First-principles data

Formula, Space group, System, Theory, Energy relative to the unstrained structure [meV atom⁻¹], Average in-plane stress (σ_xx + σ_yy)/2 (tensile > 0) [GPa]
calcium zirconate, P3m1, (0001) in-plane biaxial strain of +1%, SevenNet-l3i5+D3(BJ) (machine-learned potential), 2.262, 2.792